* B2PSb (space group R3m), at 12 GPa: DFT-PBEsol V/N 13.5 Å³ per atom